compound, space group, case, experiment, method, remark, result
Zr3TiN2, Amm2, "neutral N interstitial, 24-atom cell", -, DFT-PBE, -, D(E) averaged from about 0.4 eV below to about 0.4 eV above E_F 0.511 states/eV per atom
hexagonal diamond Sn, -, "substitutional As, x_As = 25%", -, LAK, doubtful, D(E) averaged from about 0.4 eV below to about 0.4 eV above E_F 0.325 states/eV per atom
titanium nickel silicide (TiNiSi2), P4/mmm, -, -, DFT-PBEsol, -, D(E) averaged from about 0.4 eV below to about 0.4 eV above E_F 0.508 states/eV per atom
Fe-Pt-Ni compound Fe3Pt2Ni3, P-4m2, "substitutional Ga on the Fe site (next to 4 Fe, 4 Ni and 4 Pt), x_Ga = 16.7%", -, DFT (r2SCAN), -, D(E) averaged from about 0.4 eV below to about 0.4 eV above E_F 0.655 states/eV per atom; spin polarisation in the vicinity of the Fermi level -60.70 %; total spin magnetic moment of the cell 21.26 μ_B; maximum local spin moment 3.229 μ_B
Mo3TaS6Se2, P3m1, "neutral Mo vacancy (site 3 of 3), periodic cell with 36 atoms", -, PBE+D3(BJ), -, D(E) averaged from about 0.4 eV below to about 0.4 eV above E_F 0.394 states/eV per atom
HfNbCN, R3m, -, -, DFT (LDA), -, D(E) averaged from about 0.4 eV below to about 0.4 eV above E_F 0.308 states/eV per atom
umangite (Cu3Se2), -, -, -, DFT-PBEsol, "doubtful: the average over energy may be far from the value at the Fermi level itself, and can even change the other way", D(E) averaged from about 0.4 eV below to about 0.4 eV above E_F 0.552 states/eV per atom
Hf2Ti2CN3, R3m, "neutral C vacancy, 32-atom cell", -, DFT (LDA), -, D(E) averaged from about 0.4 eV below to about 0.4 eV above E_F 0.353 states/eV per atom
WSiC2, P3m1, "neutral W vacancy, periodic cell with 36 atoms", -, DFT-PBEsol, -, D(E) averaged from about 0.4 eV below to about 0.4 eV above E_F 0.335 states/eV per atom
TiTa2Ge2Si4, C2, -, -, SCAN, -, D(E) averaged from about 0.4 eV below to about 0.4 eV above E_F 0.272 states/eV per atom
MoPt2-type WPt2, -, "neutral Pt antisite on the W site, periodic cell with 27 atoms", -, DFT-PBEsol, -, D(E) averaged from about 0.4 eV below to about 0.4 eV above E_F 0.602 states/eV per atom
Fe6Co5Ni, Pmmm, "neutral Co vacancy (site 3 of 3), 24-atom cell", -, DFT-PBE, -, D(E) averaged from about 0.4 eV below to about 0.4 eV above E_F 0.810 states/eV per atom; spin polarisation in the vicinity of the Fermi level -61.86 %; total spin magnetic moment of the cell 50.68 μ_B; maximum local spin moment 2.842 μ_B
perovskite-type LaRh3B, -, -, -, RPBE, doubtful, D(E) averaged from about 0.4 eV below to about 0.4 eV above E_F 0.543 states/eV per atom
α-SnO, -, "substitutional In on the Sn site, site fraction 1/16", -, optB88-vdW, -, D(E) averaged from about 0.4 eV below to about 0.4 eV above E_F 0.092 states/eV per atom
Hf2Ti3N5, Immm, -, -, DFT (LDA), -, D(E) averaged from about 0.4 eV below to about 0.4 eV above E_F 0.368 states/eV per atom
cobalt nickel silicide (CoNi2Si6), Immm, -, -, PW91, -, D(E) averaged from about 0.4 eV below to about 0.4 eV above E_F 0.198 states/eV per atom
hexagonal Laves phase YOs2, -, "substitutional Hf on the Y site, site fraction 1/12", -, DFT (r2SCAN), -, D(E) averaged from about 0.4 eV below to about 0.4 eV above E_F 0.865 states/eV per atom
Li-Mg compound LiMg2, P-3m1, "substitutional Ag on the Mg site (next to 12 Mg), site fraction 1/16", -, DFT-PBE, -, D(E) averaged from about 0.4 eV below to about 0.4 eV above E_F 0.437 states/eV per atom
C15 RbBi2, -, "substitutional Cd on the Bi site, x_Cd = 25%", -, DFT (r2SCAN), doubtful, D(E) averaged from about 0.4 eV below to about 0.4 eV above E_F 0.474 states/eV per atom
InGaNAs, R3m, "Cd substituting for In, 1 in 7", -, DFT-PBEsol, -, D(E) averaged from about 0.4 eV below to about 0.4 eV above E_F 0.129 states/eV per atom
Ti2GaC MAX phase, P63/mmc, -, -, revTPSS, -, D(E) averaged from about 0.4 eV below to about 0.4 eV above E_F 0.367 states/eV per atom
TaSiC2, P63mc, "neutral Ta antisite on the Si site, periodic cell with 32 atoms", -, DFT-PBEsol, -, D(E) averaged from about 0.4 eV below to about 0.4 eV above E_F 0.374 states/eV per atom
Hf3Rh3SiGe2, P-6, -, -, DFT (r2SCAN), -, D(E) averaged from about 0.4 eV below to about 0.4 eV above E_F 0.498 states/eV per atom
ordered WGe0.25Si1.75, Amm2, "substitutional Zn on the Si site (site 3 of 5), site fraction 1/14", -, DFT-PBE, -, D(E) averaged from about 0.4 eV below to about 0.4 eV above E_F 0.245 states/eV per atom
HfTaSe4, P-3m1, -, -, optB88-vdW, -, D(E) averaged from about 0.4 eV below to about 0.4 eV above E_F 0.352 states/eV per atom
TiHfSe4, P-3m1, "Bi substituting for Hf, 1 in 4", -, rev-vdW-DF2, -, D(E) averaged from about 0.4 eV below to about 0.4 eV above E_F 0.406 states/eV per atom
quaternary Heusler VFeCoSi, -, "neutral Co antisite on the Fe site, periodic cell with 32 atoms", -, DFT-PBE, -, D(E) averaged from about 0.4 eV below to about 0.4 eV above E_F 0.676 states/eV per atom; spin polarisation in the vicinity of the Fermi level 56.65 %; total spin magnetic moment of the cell 16.38 μ_B; maximum local spin moment 1.171 μ_B
Hf3ZrN4, Pm-3m, "Ti substituting for Zr, 1 in 4", -, DFT-PBE, -, D(E) averaged from about 0.4 eV below to about 0.4 eV above E_F 0.317 states/eV per atom
Ti2CN, P4/mmm, "W substituting for Ti (next to 4 C and 2 N), 1 in 16", -, optB88-vdW, -, D(E) averaged from about 0.4 eV below to about 0.4 eV above E_F 0.340 states/eV per atom
body-centered cubic Ta, -, -, plasma energy 6.2 eV, DFT-PBEsol, -, D(E) averaged from about 0.4 eV below to about 0.4 eV above E_F 1.277 states/eV per atom; orientationally averaged unscreened plasma frequency 9.056 eV; direction-averaged ρλ 4.143 10⁻¹⁶ Ω m²
CuCdHfSnO6, R3, -, -, DFT-PBE, "doubtful: a missing or small moment may come from starting with too little spin, or none", D(E) averaged from about 0.4 eV below to about 0.4 eV above E_F 0.394 states/eV per atom; maximum local spin moment 0.000 μ_B
Ge2Si3C3Sn2, P3m1, "substitutional N on the C site (site 1 of 3), site fraction 1/9", -, DFT (r2SCAN), -, D(E) averaged from about 0.4 eV below to about 0.4 eV above E_F 0.127 states/eV per atom